First-principles data

compound, symmetry, method, result
FeRhCu, P4/nmm, r2SCAN meta-GGA, CIE L* 83; a* 2; colour coordinate b* 3; C* (CIELAB color) 4
MgPaPuO6, P-31c, HSE06 hybrid DFT, calculated direct band gap 2.77 eV